Calculated properties

Formula & Symmetry & System & Theory & Remark & Calculated band gap [eV] & experiment \\
\hline
LiMnAs & P4/nmm, no. 129 & - & DFT-PBEsol & doubtful: the gap is so narrow that the bands may be crossed or inverted & 0.08 & - \\
Ta6V6PdPt3 & R3 & - & OFR2 & - & 0.00 & - \\
carbon ditelluride & P4₂/mnm, no. 136 & at 2 GPa & DFT-HSE06 & - & 0.76 & - \\
ordered InAs₀.₄Sb₀.₆ & R3m, no. 160 & on the lattice of Ga5As2Sb3 & DFT-PBEsol & - & 0.00 & unstrained InAs0.4Sb0.6 (alloy, F-43m): optical gap = 0.1 eV (298 K, approximate composition of gap minimum; may be raised by Moss-Burstein shift, optical absorption) \\
Hf₄NiPd₇Pb₄ & P4̄3m, no. 215 & - & DFT (LDA) & - & 0.00 & - \\
ordered Y₃Sc₀.₅In₀.₅N₄ & P2/m, no. 10 & - & rSCAN & - & 0.90 & - \\
ordered ScNbFeSi₀.₅Ge₁.₅ & Cm, no. 8 & -0.75% biaxial strain in the (100) plane & DFT-HSE06 & - & 0.00 & - \\
Co₂PdFe₄ & I4mm, no. 107 & - & DFT-r2SCAN & - & 0.00 & - \\
GeF2 & P4/nmm & - & DFT-HSE06 & - & 4.88 & - \\
TiTa₃ & Fm3̄m, no. 225 & - & sX-LDA & - & 0.00 & - \\
CrMnPt₄Al₂ & P4mm, no. 99 & - & DFT-r2SCAN & - & 0.00 & - \\
CdZn6Se7 & R3m & +1.5% biaxial strain in the (0001) plane, other dimensions held & DFT-PBEsol & - & 0.80 & - \\